First-principles data

Within PET-OMAD-S (machine-learned potential), ZrPdPtGe2 (space group I-4m2, no. 119) is found to have an elastic constant C44 of 22.42 GPa, a highest zone-centre vibration of the computed cell of 329.5 cm⁻¹, a Poisson's ratio (Hill average) of 0.434, a longitudinal speed of sound in a polycrystal of 4.148 km/s, a transverse speed of sound in a polycrystal of 1.418 km/s and an elastic Debye temperature of 188.0 K.
Within PET-OMat-S (machine-learned potential), Ti2In2N (space group R-3m, no. 166) is found to have an elastic constant C44 of 41.06 GPa, a Poisson's ratio (Hill average) of 0.286, a longitudinal speed of sound in a polycrystal of 4.999 km/s, a transverse speed of sound in a polycrystal of 2.735 km/s and an elastic Debye temperature of 354.2 K.